DFT results

Ag₂HgSnSe₃S in Cm; r2SCAN; highest Γ-point phonon frequency of the simulation cell: 313.9 cm^-1; ΔH_mix relative to Ag₂HgSnS₄ (I4̄2m) and Ag₂HgSnSe₄ (I4̄2m): 0.816 meV/atom